TeTh (space group P-6m2, hexagonal) / r2SCAN+rVV10 / density: 9.47 g/cm³ / energy above competing phases: 30 meV/atom / cohesive energy: 5.68 eV/atom / states at Fermi level: 0.31 per eV per atom; vs expt.: TeTh (CsCl type, Pm-3m): density 10.65 g/cm³ (X-ray density)
AlLaN2 (space group P3121, trigonal) / r2SCAN+rVV10 / density: 5.54 g/cm³ / cohesive energy: 6.04 eV/atom
B2Pd5 (space group C2/c, monoclinic) / r²SCAN / density: 10.58 g/cm³ / energy above competing phases: 8 meV/atom / cohesive energy: 4.96 eV/atom / states at Fermi level: 0.31 per eV per atom; vs expt.: density 10.684 g/cm³ (X-ray)
BaGaGeH (space group P3m1, trigonal) / r²SCAN / density: 5.47 g/cm³ / energy above competing phases: -32 meV/atom / cohesive energy: 3.39 eV/atom